formula & space group & case & method & remark & result \\
\hline
Pt2Te2Se3S5 & No. 1 & - & r²SCAN+rVV10 & - & mean S–neighbor distance (3 nearest neighbors) 2.549 Å \\
Bi3InS6 & No. 11 & (010)-oriented surface, 8.0 Å thick film & HSEsol & - & CBM depth below vacuum 4.09 eV \\
Co3Cu5 & No. 166 & (11-20)-oriented surface, 3.7 Å thick film & DFT-PBEsol & - & net spin moment 0.65 Bohr magnetons per atom \\
Mg2ZnSi & Amm2 & (010) surface, 9.7 Å film & DFT (r2SCAN) & - & average nearest-neighbor distance 2.550 Å; distance between the top and bottom atomic planes of the slab 8.166 Å; minimum distance between any two atoms 2.385 Å \\
TaCo6Si6 & No. 191 & - & PET-OMat-S (machine-learned potential) & - & E_form -0.50 eV atom⁻¹ \\
AgSnBi & No. 166 & (11-20)-oriented surface, 9.0 Å thick film & DFT-PBEsol & - & electron work function 4.34 eV \\
La2Ni2Ga & No. 65 & (100)-oriented surface, 5.9 Å thick film & hybrid DFT (HSE06) & - & density of states within about 0.2 eV of the Fermi energy 0.674 states/eV per atom \\
VCu2 & No. 139 & (101)-oriented surface, 9.8 Å thick film & hybrid DFT (HSE06) & - & electron work function 4.31 eV \\
HfTiNi2Si2 & No. 160 & (11-20)-oriented surface, 4.0 Å thick film & DFT (r2SCAN) & - & surface energy per unit area 2.37 J m-2 \\
Nb2Cr3Fe & No. 166 & W substitutional on Nb (W_{Nb}), substituted fraction x = 1/8 & DFT (r2SCAN) & - & density of states within about 0.4 eV of the Fermi energy 0.792 states/eV per atom; spin polarization near the Fermi level 15.99 %; total magnetization of the cell 14.05 Bohr magnetons; maximum spin magnetic moment on a single atom 2.513 Bohr magnetons \\
RuNi7 & No. 225 & Pd substitutional on Ru (Pd_{Ru}), substituted fraction x = 1/4 & SevenNet-0 (machine-learned potential) & - & substitution energy E_sub 0.02 eV \\
D022 NbPd3 & No. 139 & Cr substitutional on Pd (Cr_{Pd}) (site 2 of 2), substituted fraction x = 1/27 & DFT (r2SCAN) & - & substitution energy E_sub 1.08 eV \\
Au3In3Sb & No. 148 & Sn substitutional on In (Sn_{In}), substituted fraction x = 1/12 & HSE12s & - & density of states within about 0.4 eV of the Fermi energy 0.326 states/eV per atom \\
LaScPd2Ga2 & No. 164 & (10-10)-oriented surface, 7.7 Å thick film & r²SCAN+SOC & - & density of states within about 0.2 eV of the Fermi energy 0.786 states/eV per atom \\
Zr2NbAg & - & (110)-cut slab, ~7 Å thick, outermost Ag replaced by Cd & hybrid DFT (HSE06) & - & density of states within about 0.2 eV of the Fermi energy 0.894 states/eV per atom \\
GeO2 & No. 62 & (100)-oriented surface, 4.8 Å thick film & DFT (r2SCAN) & - & surface energy per unit area 1.00 J m-2 \\
ScIn2Hf4N7 & No. 12 & Pb substitutional on In (Pb_{In}), substituted fraction x = 1/4 & DFT-PBEsol & - & density of states within about 0.4 eV of the Fermi energy 0.193 states/eV per atom \\
MgLa7 & No. 225 & neutral La-site vacancy (V_{La}) (next to 10 La and 2 Mg), Mg-rich environment, 32 atoms per supercell & r²SCAN+SOC & - & formation energy E_f 1.55 eV \\
YZnGa2 & No. 123 & La substitutional on Y (La_{Y}), substituted fraction x = 1/8 & DFT (r2SCAN) & doubtful: a label or description may not fit the structure that was computed & lattice parameter a 4.269 Å; c lattice constant 4.217 Å \\
CaMg3F8 & Immm & - & hybrid DFT (HSE06) & - & ρ 3.004 g cm⁻³; average nearest-neighbor distance 2.018 Å; lattice parameter a 6.382 Å; cell parameter along the b axis 6.688 Å; c lattice constant 6.864 Å; mean Mg–neighbor distance (6 nearest neighbors) 2.025 Å \\
Ag7Cu2 & No. 12 & neutral Cu antisite on the Ag site (Cu_{Ag}) (site 2 of 4), 36-atom host supercell & DFT-PBEsol & - & density of states within about 0.4 eV of the Fermi energy 0.293 states/eV per atom \\
Ca3Cu2Zn2Sb4 & P-3m1 & Cd substituting for Zn, 1 in 6 & DFT (r2SCAN) & doubtful: the average over energy may be far from the value at the Fermi level itself, and can even change the other way & density of states within about 0.4 eV of the Fermi energy 0.067 states/eV per atom \\
Mg3Y2Au4 & No. 164 & - & PET-OMAD-S (machine-learned potential) & - & lowest Γ-point phonon frequency excluding acoustic modes (imaginary reported as negative) 16.90 1/cm \\
MoRuIrO6 & No. 156 & neutral Ru-site vacancy (V_{Ru}), 36-atom host supercell & DFT (r2SCAN) & - & average outward breathing displacement of the defect's nearest neighbours 0.144 Å; maximum displacement of a host atom from its unrelaxed position 0.237 Å \\
Sr2Cu3O5 & No. 65 & - & optB88-vdW & - & density of states within about 0.4 eV of the Fermi energy 0.272 states/eV per atom \\
LiMgBN2 & No. 119 & (100)-oriented surface, 15.1 Å thick film & revTPSS & - & ionisation energy 4.76 eV \\
Ga7AlP3As5 & No. 8 & S substitutional on As (S_{As}) (site 4 of 5), substituted fraction x = 1/10 & MACE-MPA-0 (machine-learned potential) & - & substitution energy E_sub -0.28 eV \\
Pt2B & No. 194 & Cd substitutional on Pt (Cd_{Pt}), substituted fraction x = 1/16 & DFT (r2SCAN) & - & lattice parameter a 2.962 Å; c lattice constant 10.31 Å; mean dopant–neighbour distance over the 3 closest atoms 2.571 Å; change in cell volume per atom 2.080 % \\
Ti4Co3Pd & No. 166 & - & DFT (r2SCAN) & - & lattice parameter a 4.302 Å; c lattice constant 21.04 Å \\
ZrPtGa & No. 189 & - & DFT-PBEsol & - & E_form -1.01 eV atom⁻¹ \\
LaScNiS3 & P21/m & P substituting for S (4-fold site), 1 in 12 & DFT (LDA) & doubtful & total magnetization of the cell 0.472 Bohr magnetons; maximum spin magnetic moment on a single atom 0.107 Bohr magnetons \\
Ta3Nb5Pb & No. 44 & - & OFR2 & doubtful: the cells may differ in a second way, such as a distortion that only some of them made, so their differences needn't come from the stated change & density of states within about 0.4 eV of the Fermi energy 0.932 states/eV per atom \\